Formula	Symmetry	System	Theory	Remark	Result	measured
Cu4Pt5	#1	-	r2SCAN	-	a 4.672 Å; length of lattice vector b 4.675 Å; c 5.986 Å	-
GaAu5Sc6	#12	-	r2SCAN	-	a 4.739 Å; length of lattice vector b 14.35 Å; c 6.818 Å	-
MnNa2TeO6	#146	vanadium at the manganese position, 1 in 4	r2SCAN	-	a 5.131 Å; c 15.81 Å; average distance from the dopant site to its 6 nearest neighbors 1.940 Å; volume change per atom 0.636 %	-
AlGaN2	-	(010) thin film, about 8 Å thick	PBEsol	-	a 2.927 Å; length of lattice vector b 5.861 Å; mean distance to the closest neighbouring atom 2.036 Å; thickness between the outermost atoms 6.283 Å	-
Cu	Fm-3m	Bi substituting for Cu, 1 in 27	r2SCAN	-	a 3.640 Å; average distance from the dopant site to its 12 nearest neighbors 2.668 Å; volume change per atom 5.318 %	-
Pd4La2As3P	#115	-	r2SCAN	-	a 4.453 Å; c 9.741 Å	-
MoFeIr6	P4/mmm	W substituting for Mo, 1 in 4	r2SCAN	not the ground state	a 3.845 Å; c 7.664 Å; average distance from the dopant site to its 12 nearest neighbors 2.712 Å; volume change per atom 0.095 %	-
Nb5Si3 (pentaniobium trisilicide)	#193	Bi(Si) defect, 1 in 12	r2SCAN	-	a 7.596 Å; c 5.291 Å; average distance from the dopant site to its 11 nearest neighbors 2.933 Å; volume change per atom 2.364 %	-
D024 Pd3Ti	#194	Mg(Ti) defect (site 2 of 2), 1 in 12	r2SCAN	-	a 5.517 Å; c 8.969 Å; average distance from the dopant site to its 12 nearest neighbors 2.792 Å; volume change per atom 0.151 %	-
wakefieldite (yttrium orthovanadate)	-	Ir(V) defect, 25% Ir	HSE06	-	a 7.142 Å; c 6.359 Å; average distance from the dopant site to its 4 nearest neighbors 1.828 Å; volume change per atom 2.078 %	-
HgMgTe2	#156	Ag(Mg) defect, 1 in 9	r2SCAN	-	a 4.601 Å; c 7.523 Å; average distance from the dopant site to its 4 nearest neighbors 2.779 Å; volume change per atom -0.476 %	-
double perovskite RuLa2NaO6	-	Sr(La) defect, 1 in 8	r2SCAN	not the ground state	a 5.604 Å; length of lattice vector b 5.920 Å; c 9.754 Å; average distance from the dopant site to its 8 nearest neighbors 2.657 Å; volume change per atom -0.139 %	-
V5Se4	#87	Ag(V) defect (12-fold site), 1 in 15	r2SCAN	-	a 9.343 Å; c 3.320 Å; average distance from the dopant site to its 12 nearest neighbors 2.745 Å; volume change per atom 1.043 %	-
delafossite AgAlO2	R-3m	Ge substituting for Ag, 14.3% Ge	r2SCAN	-	a 2.869 Å; c 18.48 Å; average distance from the dopant site to its 2 nearest neighbors 2.131 Å; volume change per atom -0.166 %	-
alpha-titanium	-	Sr(Ti) defect, 5.56% Sr	r2SCAN	-	a 2.984 Å; c 4.722 Å; average distance from the dopant site to its 12 nearest neighbors 3.069 Å; volume change per atom 5.169 %	-
spinel MnYb2Se4	-	-	PBEsol	-	a 11.26 Å	a = 11.42 Å (spinel)
AgAuHf	#129	-	r2SCAN	-	a 3.452 Å; c 9.403 Å; mass density 14.32 g cm⁻³; mean distance to the closest neighbouring atom 2.842 Å; min. internuclear distance 2.822 Å	-
Fe6HfGe4Si2	#191	Co(Fe) defect, 1 in 18	PBEsol	doubtful	a 4.908 Å; c 7.821 Å; average distance from the dopant site to its 10 nearest neighbors 2.457 Å; volume change per atom -0.100 %	-
Ge9Si5	#8	P(Ge) defect (site 2 of 9), 1 in 27	r2SCAN	-	a 6.840 Å; length of lattice vector b 3.941 Å; c 22.61 Å; average distance from the dopant site to its 4 nearest neighbors 2.396 Å; volume change per atom -0.315 %	-
Ga5In3Se5S3	#156	P(Se) defect (site 5 of 5), 1 in 15	r2SCAN+D3(BJ)	-	a 3.799 Å; c 31.94 Å; average distance from the dopant site to its 3 nearest neighbors 2.473 Å; volume change per atom -0.902 %	-
Al4GaN5	#71	-	HSE06	-	a 2.877 Å; length of lattice vector b 4.068 Å; c 14.39 Å; mass density 4.883 g cm⁻³; mean distance to the closest neighbouring atom 2.018 Å; min. internuclear distance 2.006 Å	-
monoclinic CaGe2O5	-	-	HSE06	-	a 6.584 Å; length of lattice vector b 8.779 Å; c 6.908 Å; conventional unit-cell parameter β 113.5 deg	-
Nb3S4	P63/m	Mo substituting for Nb, 1 in 12	r2SCAN	-	a 9.675 Å; c 3.368 Å; average distance from the dopant site to its 8 nearest neighbors 2.580 Å; volume change per atom -0.334 %	-
GaAg2Ba4	#166	-	r2SCAN	-	a 5.795 Å; c 28.10 Å	-
SnVTi2	#123	-	PBEsol	-	a 3.297 Å; c 6.061 Å; mass density 6.691 g cm⁻³; mean distance to the closest neighbouring atom 2.740 Å; min. internuclear distance 2.696 Å	-
BiRhS2	#166	Mn(Rh) defect, 14.3% Mn	r2SCAN	-	a 3.533 Å; c 24.29 Å; average distance from the dopant site to its 6 nearest neighbors 2.412 Å; volume change per atom 0.388 %	-
Rb2CN2 (rubidium carbodiimide)	#12	Al(C) defect, 1 in 7	HSE06	-	a 6.112 Å; length of lattice vector b 6.033 Å; c 6.304 Å; average distance from the dopant site to its 2 nearest neighbors 1.728 Å; volume change per atom 3.740 %	-
MoO2Cl2	-	sheet	HSE06	-	a 3.972 Å; length of lattice vector b 7.798 Å; thickness between the outermost atoms 4.426 Å	-
cubic palladium diselenide	-	Pb(Pd) defect, 1 in 8	r2SCAN	-	a 6.357 Å; average distance from the dopant site to its 6 nearest neighbors 2.979 Å; volume change per atom 5.906 %	-
theta-alumina	-	Re(Al) defect (4-fold site), 4.17% Re	HSE06	-	a 11.65 Å; length of lattice vector b 2.902 Å; c 5.746 Å; average distance from the dopant site to its 4 nearest neighbors 2.003 Å; volume change per atom 0.500 %	-
Sc3As2S	P-3m1	-	r2SCAN	-	a 3.815 Å; c 9.331 Å; mass density 4.473 g cm⁻³; mean distance to the closest neighbouring atom 2.689 Å; min. internuclear distance 2.681 Å	-
GaIn7Te4Se4	#6	S(Se) defect (site 2 of 4), 25% S	r2SCAN+D3(BJ)	-	a 7.141 Å; length of lattice vector b 4.121 Å; c 17.26 Å; average distance from the dopant site to its 3 nearest neighbors 2.524 Å; volume change per atom -1.244 %	-